First-principles data

## PtCo (#12)
DFT (r2SCAN) results
magnetisation: 1.07 T
spin polarisation at Fermi level: -63 %
measured: PtCo (P4/mmm): saturation magnetisation 1 T (0 K, bulk)

## Tm$_{2}$Te$_{4}$O$_{11}$ (#15)
DFT (r2SCAN) results
mean electron effective mass: 2.40 m_e